Computed values

[r2SCAN+D3(BJ)] triclinic ordered Cd0.375Hg0.625O (space group P1): ΔE_mix vs. Pnma HgO and Pnma CdO = 11.29 meV atom⁻¹